| crystal | space group | case | method | remark | result |
|---|---|---|---|---|---|
| zinc-blende boron arsenide | - | Li on the B site | DD-RSH-CAM | a charge may not be stable | transition level above valence band (+1/0) 0.39 eV; transition level below conduction band (+1/0) 1.40 eV; transition level above valence band (0/-1) 0.43 eV; transition level below conduction band (0/-1) 1.37 eV |
| HZO (HfZrO₄) | P2₁, No. 4 | Be on the Zr site, an ordered alloy | DD-RSH-CAM | - | transition level above valence band (+3/+2) 1.72 eV; transition level below conduction band (+3/+2) 5.00 eV; transition level above valence band (+2/-2) 1.99 eV; transition level below conduction band (+2/-2) 4.73 eV |
| Sc on Hf's site in free-standing monolayer 1T-HfS2 | - | - | DFT-HSE06 | a shallow level, mostly set by the cell's size; depends on the cell's size; such values missed their lab check | transition level above valence band (0/-1) 0.26 eV; transition level below conduction band (0/-1) 1.92 eV; transition level relative to the vacuum level (0/-1) -6.80 eV |
| diamond cubic Si | Fd-3m | C on Si's site next to interstitial Cl, net spin 0 μB at charge +1 and 1 μB at charge 0 | DD-r2SCAN | - | transition level above valence band (+1/0) 0.86 eV; transition level below conduction band (+1/0) 0.29 eV |